{"compound": "Si0.5Ge0.5(100)-(2×1), with one H on each dimer atom", "system": "etch step (*Ge)GeH3 + *Ge-H → *Ge + *Ge + GeH4(g) (GeH4 leaving, with a neighbour's H; once the site has reacted with 2 H2), 1.22 nm² cell", "method": "HSE06-D3(BJ)//r2SCAN+rVV10 with a ωB97M-V cluster correction", "remark": "r2SCAN+rVV10 missed its lab check on desorption; may include the relief of strain in an etched pit; one random arrangement of the alloy", "reaction energy E_rxn with the separated products as the final state [eV]": 1.80, "desorption energy of the gas-phase product [eV]": 0.35}
{"compound": "wurtzite gallium nitride", "space_group": "P63mc, No. 186", "system": "complex formed by substitutional Li on the Ga site and substitutional Zn on the Ga site, charge -1, spin 1, about Cs symmetry, nucleus: Ga with 4 N at 1.92 to 1.95 Å, 1.95 Å from the atom with the most spin", "method": "DD-PBE0 on HSE06 geometries", "⁶⁹Ga quadrupole coupling constant [MHz]": 12.6, "atomic spin population (Voronoi partitioning) [electrons]": -0.004}
{"compound": "Cl-substituted 2H-WS2 (P63/mmc, 1% of S replaced, N_Cl = 3.7×10²⁰ cm⁻³)", "system": "bulk layered crystal, periodic neutral dopants, undoped r2SCAN+rVV10 lattice, site symmetry m, no SOC", "method": "LAK on r2SCAN+rVV10 geometries", "remark": "not checked against measurements; another form is close in energy, and other methods may prefer it", "energy shift of the top of the valence band on doping, with the cores of the host atoms lined up [eV]": -0.008, "remaining spectral weight at the top of the valence band [%]": 99, "Cl character of the VBM [%]": 0.1, "minority-spin VBM minus majority-spin VBM [eV]": 0.013, "ΔE_CBM (doped minus undoped, host cores aligned) [eV]": -0.027, "conduction-band-edge spectral weight after doping [%]": 83}
{"compound": "germanium", "space_group": "Fd-3m, No. 227", "system": "F_i at the 90° Shockley partial, Burgers vector 1/6⟨112⟩, line along ⟨110⟩, glide plane (111), core structure: glide set, with the single-period reconstruction, one defect per 16.1 Å of line", "method": "r²SCAN", "remark": "this method missed its lab check in Si; the clean core has a lower form, which was corrected for", "dislocation binding energy for a Fermi level 0.02 eV above the valence band maximum, positive if attractive [eV]": 0.66, "dislocation binding energy for a Fermi level 0.25 eV above the valence band maximum, positive if attractive [eV]": 0.66}
{"compound": "ferroelectric orthorhombic hafnium oxide", "system": "complex formed by substitutional Si on the Hf site and substitutional Ti on the Hf site, lowest-energy structure taken separately for each charge", "method": "HSE", "remark": "the spin is unsure; not checked against measurements", "V_rel (q = -2, E_F = VBM) [Å³]": 3.7, "V_rel (q = -2, E_F = CBM) [Å³]": 0.9, "change in formation energy per unit tensile biaxial strain in the (001) plane for charge state -2 with the Fermi level at the valence band maximum [meV/%]": -80, "slope of defect formation energy vs. tensile strain, uniaxial stress along [100], charge -2, Fermi level at the valence band edge [meV/%]": 17}
{"compound": "HF-induced splitting of GeH2F-SiH3 (SiGe model cluster) at its Ge–Si bond under aqueous conditions", "system": "direct reaction in 1 M etchant without forming an adduct, 3 extra explicit solvent waters", "method": "r2SCAN-D4/SMD//B3LYP-D4", "remark": "this method missed its lab check", "ΔG_RC relative to isolated reactants (T = 25 °C) [kJ mol⁻¹]": 19.8, "transition-state free energy at 25 °C for germanium–fluorine bond formation, germanium–silicon bond cleavage and 3 hydrogen transfers, referenced to infinitely separated reactants [kJ mol⁻¹]": 151.6, "Gibbs energy ΔG of the post-reactive complex relative to the reactants at infinite separation (25 °C) [kJ mol⁻¹]": -1.1}
{"compound": "SiC", "space_group": "P63mc", "system": "wurtzite structure, in tension along [2-1-10], other stresses relaxed", "method": "r²SCAN", "E_strain at tensile strain ε = 1% [meV atom⁻¹]": 1.6, "E_strain at tensile strain ε = 2.5% [meV atom⁻¹]": 9.8, "E_strain at tensile strain ε = 5% [meV atom⁻¹]": 37.5, "E_strain at tensile strain ε = 7.5% [meV atom⁻¹]": 80.4, "E_strain at tensile strain ε = 10% [meV atom⁻¹]": 136.3, "E_strain at tensile strain ε = 12.5% [meV atom⁻¹]": 202.9}
{"compound": "diamond cubic silicon", "space_group": "Fd-3m, No. 227", "system": "complex formed by an Au substitutional and Cr in an interstitial position, μ_tot(q = 0) = 3 μB, μ_tot(q = -1) = 4 μB", "method": "HSE", "(0/1-) defect level above the top of the valence band [eV]": 1.02, "(0/1-) defect level below the bottom of the conduction band [eV]": 0.12}
{"compound": "interstitial Ga in Si-rich a-SiN:H (13 at.% H)", "system": "charge state +1, averaged over the lowest-energy site in each cell", "method": "r²SCAN", "remark": "the glass is a bond-switching model", "N↑ − N↓ [Bohr magnetons]": 0.0}
{"compound": "baddeleyite (zirconia)", "system": "substitutional Mn on the Zr site, charge -1, spin 2, about C1 symmetry, nucleus: Zr with 7 O at 2.05 to 2.28 Å, 3.13 Å from the atom with the most spin", "method": "r2SCAN on HSE06 geometries", "remark": "hardly checked against measurements for such a metal; the isotropic part is numerically unsure by about 3 MHz; the isotropic part lacks core polarization; in a test radical the isotropic part was over 25% off the all-electron value", "isotropic hyperfine parameter a for zirconium-91 [MHz]": -2.85}
{"compound": "ZrSSe (Se-Zr-S from the bottom) on HfSe2 bilayer sliding from AbC AcB to AbC BaC stacking", "system": "site order bottom to top, uppercase = anion, coherently strained layers", "method": "optB86b-vdW", "remark": "not checked against measurements; sensitive to the choice of valence shells", "interlayer binding energy density in AbC BaC stacking [meV/Å²]": 21.38, "ΔE_slide out of the AbC BaC stacking configuration [meV per unit cell]": 13.39, "energy barrier per unit area for interlayer sliding away from AbC BaC stacking [meV/Å²]": 1.118, "ΔE_slide out of the AbC AcB stacking configuration [meV per unit cell]": 13.25, "maximum lateral shear stress between the layers, starting from AbC BaC stacking [MPa]": 263}
{"compound": "amorphous InGaZnO_x (In/Ga/Zn molar ratio 1/1/4)", "system": "In atom (with a share of the trapped electrons; neighbours O at 2.04, 2.10 and 2.30 Å; nearest metal Zn at 2.73 Å; 1.82 Å from the defect) at an O vacancy holding one H (charge -1; as H on metal; the missing O was bonded to 1 In and 2 Zn; nearest metals Zn at 1.6 Å, Zn at 1.8 Å, In at 1.8 Å, In at 2.8 Å and Zn at 2.8 Å)", "method": "r²SCAN", "remark": "not checked against measurements; a learned potential made the glass; metals trap two of the electrons, and in HSE06 such forms are almost never as stable as charge +1; without the cell's charged background, about 0.2 eV higher per unit of positive charge; with the core hole its sign may differ", "initial-state In 1s core-level binding energy shift relative to the In average in the defect-free film [eV]": 0.21, "In 1s BE shift (initial state only, same atom, defective minus pristine) [eV]": 0.16}
{"compound": "clean Cu(111)", "system": "surface Cu atom (bonded to 9 Cu, and to B and Cl of the adsorbate; 0.1 Å above the adsorbate-free surface's top heavy atom) beside the adsorbed product of the step BCl3 → BCl2* + Cl*, adsorbed at an areal density of 1.14/nm²", "method": "r2SCAN on r2SCAN+rVV10 geometries", "remark": "the product may have lower forms", "Bader charge on Cu in the ground state [e]": 0.13, "Cu Bader charge (core-hole state, incl. hole charge) [e]": 0.63}
{"compound": "Ru substituting for Co at the Σ9 (221)[1-10] symmetric tilt grain boundary in fluorite CoSi2", "system": "one solute per 1.27 nm² of boundary area", "method": "RPBE", "remark": "not checked against measurements; the fracture surfaces are metastable", "Rice-Wang embrittlement energy per solute atom, signed negative for embrittlers and positive for cohesion enhancers, solute not redistributed after cleavage [eV]": 0.17}
{"compound": "Al(CH3)3 on Al-terminated Al3Ti(110) with 3.6 preadsorbed CH3CH(CH3)O per nm²", "system": "periodic surface cell of 1.4 square nanometres", "method": "optB88-vdW//rev-vdW-DF2", "remark": "a rough estimate, and no saddle", "E_barrier for adlayer penetration, from the gas phase [eV]": 0.01}
{"compound": "amorphous In-Zn oxide (In:Zn = 1:1)", "system": "In atom (bonded to 5 O; to 4 O without the defect; 2.55 Å from the defect) at interstitial H (charge +1; as a hydroxyl; nearest metals In at 2.6 Å, Zn at 2.6 Å, In at 2.6 Å, In at 2.7 Å and In at 3.2 Å)", "method": "HSE06 on r2SCAN geometries", "remark": "such values missed their lab check, which had only other elements; a learned potential made the glass", "¹¹⁵In quadrupolar coupling constant C_Q [MHz]": 231}
{"compound": "amorphous Al2O3 surface with 7.2 fluorine atoms per square nanometer", "system": "etch step HF(g) → F (on 1 Al) + H (on 1 O), with the surface's O-Al and O-Al parted (HF splitting its H-F bond, starting over Al and O), lateral cell size: 1.11 nm²", "method": "HSE06-D3(BJ)//r2SCAN+rVV10", "remark": "not checked against measurements; one patch of a glass that a learned potential made; the surface is metastable, as it has a lower form", "E(TS) − E(adsorbed reactants) [eV]": 0.44, "energy of the transition state with respect to the infinitely separated reactants [eV]": -0.46, "ΔE‡_rev [eV]": 0.82}
{"compound": "the gas-phase protolysis RuF5 + (CH3)2NNH2 → Ru(CH3N(CH3)NH)F4 + HF", "method": "r2SCAN-D4//ωB97X-D3(BJ)", "remark": "the same calculation in ωB97M-V missed its lab check on activation energies", "enthalpy of activation at 298 K (doublet pathway, from separated reactants) [kJ mol⁻¹]": -137.8}
{"compound": "Re substituting for Ti in amorphous Ti47N33O20", "system": "site average", "method": "r²SCAN", "remark": "not checked against measurements; a learned potential made the glass; the electronic state varies in some hops; sites were chosen for an easy hop of the host's atom", "energy barrier for hopping into an adjacent Ti vacancy [eV]": 1.81, "vacancy-assisted diffusion activation energy measured from the Ti self-diffusion value (difference of migration barriers, less the binding to the vacancy) [eV]": 0.86}
{"compound": "molecule of O2 occupying an interstice in an amorphous oxide of Ga and Zn in the atomic ratio 1:1", "system": "adjacent to a void, where the 0 charge state is a spin-triplet O2 molecule with one O coordinated to Zn at 2.33 Å and the other to no cation", "method": "HSE06 (relaxed in HSE06)", "remark": "a learned potential made the glass; not checked against measurements, and a related check on crystals missed; one site in one model", "(0/1-) defect level below the bottom of the conduction band [eV]": 1.39}
{"compound": "amorphous In-Ga oxide (In:Ga = 1:2)", "system": "O atom (bonded to 2 In and 2 Ga at 1.87 to 2.34 Å), defect-free, quenched sample 5", "method": "r2SCAN with semicore states", "remark": "such values missed their lab check; a learned potential made the glass", "C_Q (e²qQ/h) of ¹⁷O [MHz]": -2.74}
{"compound": "clean Rh(111)", "system": "band of the symmetric Mo-O stretch of O bonded to Mo and Rh (one mode per cell) at the reacting site after the step MoO2Cl2 → MoO2Cl* + Cl*, slab model with a cell area of 1.0 nm²", "method": "GGA-PBEsol", "remark": "such values missed their lab check in r2SCAN+rVV10; the product may have lower forms", "harmonic frequency [1/cm]": 808}
{"compound": "third transition state in the aqueous cleavage of the Si-Si bond of SiF3-SiF3 (a cluster model of silicon) by HF", "system": "3 further explicit waters, etchant at 1 mol/L, associative path; at this point: Si-O forms and H transfer", "method": "ωB97M-V/SMD//B3LYP-D4", "IAO charge on the central Si atom [e]": 2.17, "leaving-silicon IAO charge [e]": 1.26, "WBI(Si–O, forming)": 0.09}
{"compound": "reaction Ru(cymene)(chd)* → Ru(cymene)* + chd* on Ru(10-15) precovered with 11.8 H per nm²", "system": "1.69 nm² cell, chd: 1,3-cyclohexadiene, cymene: p-cymene", "method": "rev-vdW-DF2", "remark": "the barrier may be far too high, as the path may not begin at the reactant's lowest pose", "Ru-C separation at the saddle point for the dissociating bond [angstrom]": 2.88, "ν_imag of the transition state (magnitude, slab frozen) [1/cm]": 44, "q_Bader(ads) at the TS [e]": -0.46, "ZPE correction to the forward barrier [eV]": -0.02}